Calculated properties

Crystal  System  Method  Remark  ¹⁷O quadrupolar coupling constant C_Q [MHz]
low-density non-crystalline InGaZnO₄ (mass density 4.75 g/cm³)  O atom (bonded to 2 In and 1 Ga; 3.20 Å from the defect) at an O vacancy (charge 0; the missing O was bonded to 3 In; nearest metals In at 1.8 Å, In at 1.9 Å, In at 2.3 Å, Ga at 3.2 Å and Zn at 3.6 Å)  HSE06 on r2SCAN geometries  such values missed their lab check; a learned potential made the glass  4.58